We ran LAK with a full core hole on r2SCAN geometries on an O atom (of a hydroxyl; neighbours In at 2.19 Å (which has 5 O), In at 2.27 Å (6 O), In at 2.29 Å (6 O); H at 0.987 Å; 0.99 Å from the defect) at interstitial H (charge +1; as a hydroxyl; nearest metals In at 2.6 Å, In at 2.7 Å, In at 2.8 Å, Zn at 3.0 Å and In at 3.1 Å) in amorphous In-Zn-O with In:Zn = 1:1 (remark: such values missed their lab check; a learned potential made the glass) and found that its O K-edge XANES onset shift (same atom, with defect minus without) is 2.17 eV and its centre-of-gravity shift of the O K-edge absorption spectrum with respect to the same atom in the defect-free cell is 1.37 eV.
We ran r2SCAN with half a core hole on an O atom (of a hydroxyl; neighbours Zn at 2.14 Å (which has 5 O), In at 2.17 Å (6 O), In at 2.22 Å (6 O); H at 0.980 Å; 0.98 Å from the defect) at interstitial H (charge +1; as a hydroxyl; nearest metals In at 2.6 Å, In at 2.6 Å, Zn at 2.7 Å, Zn at 2.8 Å and Zn at 3.0 Å) in amorphous In-Zn-O with In:Zn = 2:1 (remark: such values missed their lab check; a learned potential made the glass; includes a lasting rearrangement of the glass) and found that its O K-edge XANES onset shift (same atom, with defect minus without) is 2.04 eV and its centre-of-gravity shift of the O K-edge absorption spectrum with respect to the same atom in the defect-free cell is 1.33 eV.
When an O atom (of a hydroxyl; neighbours Ga at 1.95 Å (which has 4 O), Zn at 2.00 Å (5 O), Zn at 2.22 Å (4 O); H at 1.003 Å; 1.0 Å from the defect) at interstitial H (charge +1; as a hydroxyl; nearest metals Ga at 2.3 Å, Zn at 2.4 Å, Zn at 2.5 Å, Zn at 2.7 Å and Ga at 2.9 Å) in In-Ga-Zn oxide (amorphous, 1:3:2 metal atomic ratio) is calculated with r2SCAN with half a core hole (remark: such values missed their lab check; a learned potential made the glass; includes a lasting rearrangement of the glass), the O K-edge XANES onset shift (same atom, with defect minus without) is 1.73 eV and the centre-of-gravity shift of the O K-edge absorption spectrum with respect to the same atom in the defect-free cell is 1.65 eV.
When an O atom (of a hydroxyl; neighbours Ga at 1.88 Å (which has 5 O), Zn at 2.02 Å (4 O); H at 0.994 Å; 0.99 Å from the defect) at interstitial H (charge +1; as a hydroxyl; nearest metals Zn at 2.2 Å, Ga at 2.3 Å, Zn at 2.4 Å, Zn at 2.6 Å and Ga at 2.6 Å) in amorphous Ga-Zn oxide (Ga:Zn = 1:1) is calculated with r2SCAN with half a core hole (remark: such values missed their lab check; a learned potential made the glass), the O K-edge XANES onset shift (same atom, with defect minus without) is 2.14 eV and the centre-of-gravity shift of the O K-edge absorption spectrum with respect to the same atom in the defect-free cell is 1.30 eV.
When an O atom (neighbours Ga at 1.85 Å (which has 4 O), Zn at 1.92 Å (4 O), In at 2.06 Å (4 O); 3.03 Å from the defect) at an O vacancy (charge 0; the missing O was bonded to 1 In, 1 Ga and 1 Zn; nearest metals Ga at 1.7 Å, Zn at 1.7 Å, In at 2.9 Å, Ga at 3.1 Å and Ga at 3.2 Å) in In-Ga-Zn oxide (amorphous, 1:2:1 metal atomic ratio) is calculated with LAK with a full core hole on r2SCAN geometries (remark: such values missed their lab check; a learned potential made the glass; includes a lasting rearrangement of the glass), the O K-edge XANES onset shift (same atom, with defect minus without) is -0.21 eV and the centre-of-gravity shift of the O K-edge absorption spectrum with respect to the same atom in the defect-free cell is 0.00 eV.
We ran r2SCAN with a full core hole on an O atom (neighbours Ga at 1.87 Å (which has 4 O), Zn at 1.90 Å (4 O), Zn at 2.03 Å (4 O); 3.64 Å from the defect) at an O vacancy (charge 0; the missing O was bonded to 1 Ga and 2 Zn; nearest metals Zn at 1.3 Å, Ga at 1.6 Å, Zn at 2.2 Å, Zn at 3.4 Å and Ga at 3.4 Å) in amorphous Ga-Zn-O with Ga:Zn = 1:2 (remark: such values missed their lab check; a learned potential made the glass) and found that its O K-edge XANES onset shift (same atom, with defect minus without) is -0.36 eV and its centre-of-gravity shift of the O K-edge absorption spectrum with respect to the same atom in the defect-free cell is 0.20 eV.
We ran LAK with a full core hole on r2SCAN geometries on an O atom (neighbours Zn at 1.97 Å (which has 4 O), Zn at 1.98 Å (4 O), Zn at 2.00 Å (3 O), In at 2.14 Å (5 O); 3.66 Å from the defect) at an O vacancy (charge 0; the missing O was bonded to 1 In and 3 Zn; nearest metals Zn at 1.6 Å, Zn at 1.7 Å, In at 2.2 Å, Zn at 2.6 Å and Zn at 3.1 Å) in amorphous In-Zn-O with In:Zn = 1:5 (remark: such values missed their lab check; a learned potential made the glass) and found that its O K-edge XANES onset shift (same atom, with defect minus without) is 0.04 eV and its centre-of-gravity shift of the O K-edge absorption spectrum with respect to the same atom in the defect-free cell is 0.34 eV.
When an O atom (neighbours Ga at 1.81 Å (which has 4 O), Zn at 1.93 Å (4 O), Ga at 1.93 Å (5 O); 3.43 Å from the defect) at an O vacancy (charge +2; the missing O was bonded to 2 Ga and 1 Zn; nearest metals Ga at 1.9 Å, Ga at 2.0 Å, Zn at 2.0 Å, Zn at 3.2 Å and Ga at 3.3 Å) in amorphous Ga-Zn-O with Ga:Zn = 2:1 is calculated with r2SCAN with a full core hole (remark: such values missed their lab check; a learned potential made the glass; includes a lasting rearrangement of the glass), the O K-edge XANES onset shift (same atom, with defect minus without) is -0.23 eV and the centre-of-gravity shift of the O K-edge absorption spectrum with respect to the same atom in the defect-free cell is 0.11 eV.